DFT results

Formula, Space group, Method, Result
InLaBa2Se4, #10, r2SCAN+rVV10, energy above hull 115 meV/atom; cohesive energy 4.68 eV/atom; density 5.29 g/cm³
Ca2Au7Zn2, C2/m, DFT-r2SCAN, reflectance (450 nm) 59 %; reflectance (550 nm) 73 %; reflectance (633 nm) 74 %; reflectance (650 nm) 75 %